Computed values

[MS-PBEl] Ti₂PtAu (space group P4/mmm): volume per atom = 15.7 Å³ per atom
[PET-OMat-S (machine-learned potential)] W2Mo2Si7Ge (space group I4mm): volume per atom = 13.8 Å³ per atom
[HSEsol] TiGe (space group Immm): volume per atom = 17.1 Å³ per atom
[rev-vdW-DF2] Hg₃S₂Se (space group C2/c): volume per atom = 25.7 Å³ per atom